First-principles data

compound; case; method; remark; result
antiparallel bilayer of boron phosphide on MoS2 in AbA Ba stacking; site order bottom to top, uppercase = anion, coherently strained layers; rev-vdW-DF2; "not checked against measurements; sensitive to the choice of valence shells"; vdW gap d_vdW (atomic plane to atomic plane) 3.436 Å
AbC AcB-stacked antiparallel heterobilayer of HfS2 on ZrS2; site order bottom to top, uppercase = anion, coherently strained layers; DFT (LDA); not checked against measurements; "vdW gap d_vdW (atomic plane to atomic plane) 2.861 Å; electrostatic potential difference (vacuum above minus vacuum below) 96.1 mV; interlayer shear mode of rigid layers 15.3 1/cm; interlayer breathing frequency ωLB in the rigid-layer model 37.9 1/cm"
bilayer of WSSe (Se-W-S from the bottom) on WSSe (S-W-Se from the bottom) in AbA BaB stacking; site order: bottom to top, uppercase = anion; rev-vdW-DF2; "not checked against measurements; sensitive to the choice of valence shells"; vdW gap d_vdW (atomic plane to atomic plane) 3.200 Å
bilayer of WSSe (Se-W-S from the bottom) on MoSSe (Se-Mo-S from the bottom) in AbA BcB stacking; site order bottom to top, uppercase = anion, coherently strained layers; optB86b-vdW; "not checked against measurements; sensitive to the choice of valence shells"; vdW gap d_vdW (atomic plane to atomic plane) 3.138 Å